LAK gives Au4PbSiP4 (space group Amm2) (remark: doubtful: it includes the strain energy of another functional's geometry) a formation energy referenced to the Cmcm phases of Au2PbP2 and Au2SiP2 of -17.37 meV/atom.